Q: What does DFT-HSE06 give for Li2MnO2 in C2?
A: The calculated Eg^dir is 2.70 eV.

Task: estimate the r²SCAN+U result for rhombohedral CrNaO6Tc2 in R3.
Answer: calculated Eg^dir 1.52 eV

Task: estimate the DFT-HSE06 result for rhombohedral F2LaLiTe in R3m.
Answer: calculated Eg^dir 3.62 eV and volumetric mass density 5.47 g cm⁻³

Q: What does r²SCAN+rVV10 give for tetragonal Cl6K2Nb in P4/mnc?
A: The calculated Eg^dir is 0.24 eV.